DFT results

| Crystal | Space group | Case | Theory | Remark | Result | experimental value |
|---|---|---|---|---|---|---|
| As2 Co1 Rh1 | #31 | - | hybrid DFT (HSE06) | - | N(E) within ~0.2 eV of EF 0.323 states/eV per atom; E − E(P21/m) 29.61 meV/atom | - |
| YScTl2Se4 | P-1 | P-1 order | PET-MAD-S 1.6 (machine-learned potential) | - | K0 41 GPa | - |
| Au1 Cl3 | #14 | +1% equibiaxial strain in (001), other strain components zero | r2SCAN+D3(BJ) | doubtful | hole effective mass (harmonic mean over directions) 2.327 m_0 | - |
| kyanite (Al2SiO5) | P-1 | -2.4% uniaxial strain along [100], other dimensions held | PBE0@PBE | - | calculated E_gap 8.73 eV | unstrained Al2SiO5 (kyanite, P-1): band gap = 9.4 eV (300 K, normal-incidence specular reflectance) |
| Sn1 W3 | #223 | - | DFT (r2SCAN) | - | K0 261 GPa | - |
| Fe4 Ni1 Pd3 | #139 | under biaxial strain of +0.8% in the (001) plane | DFT (r2SCAN) | - | N(E) within ~0.2 eV of EF 0.593 states/eV per atom; spin polarization P close to the Fermi level -56.59 %; largest atomic spin magnetic moment 3.112 μ_B | - |
| La4Ir3Ga | Pmm2 | at 3 GPa | SCAN+rVV10 | - | calculated E_gap 0.00 eV | - |
| Nb1 S1 Te1 | #8 | pressure: 1.5 GPa | DFT (r2SCAN) | doubtful: the average over energy may be far from the value at the Fermi level itself, and can even change the other way | N(E) within ~0.4 eV of EF 0.619 states/eV per atom | - |